First-principles data

Within r²SCAN, orthorhombic rhodium diselenide in No. 62 is found to have a bulk modulus of 102 GPa.
TiCrC2 in P21/m was studied in r²SCAN (remark: the magnetic order is undecided), where its largest atomic moment equals 1.69 μB, its magnetisation equals 0.00 T, its size of the spin polarisation at Fermi level equals 0.00 % and its lead of parallel spins over the best other order equals -2 meV per magnetic atom.
The (100) surface of orthorhombic LaTa3O9 in No. 62 was studied in r²SCAN, where its surface energy equals 1.2 J/m2.
Within r²SCAN, the (010) surface of orthorhombic Hf7Pd35Te12 in No. 65 (remark: on the second side of (010), next to Te) is found to have a barrier to splitting adsorbed H2S in r2SCAN of 1.92 eV, a barrier to splitting gaseous H2S in r2SCAN of 1.82 eV, an energy of H2S's fragments side by side in r2SCAN of 1.59 eV and a transition-state energy for splitting H2S in r2SCAN of 1.82 eV.